First-principles data

[PBE0-D3(BJ)] gas-phase reaction NbCl4(NCO) → NbCl4 + NCO: reactant Nb-N distance to the leaving group = 1.974 angstrom, total Wiberg-Mayer bond order to the leaving ligand = 0.87, compliance-based force constant of the bond that breaks = 312 N/m, net charge on the dissociating ligand in the undissociated reactant from Bader analysis = -0.53 e, electronic dissociation energy to frozen fragments = 383 kJ/mol